First-principles data

Task: estimate the DFT (PBEsol) result for a stack of monoclinic HfO2(010) between W(110) electrodes with 5.6 more O per nm² (interface no. 1) (remark: one small model of the interface; the same calculation in HSE06 failed its lab check on electron barriers).
Answer: hole Schottky barrier height at the metal/oxide interface 3.14 eV

Task: estimate the r2SCAN meta-GGA result for a Pt(111)/amorphous SiO2/Pt(111) MIM structure (interface no. 1) (remark: one small model of the interface; the same calculation in HSE06 failed its lab check on electron barriers).
Answer: hole Schottky barrier height at the metal/oxide interface 2.86 eV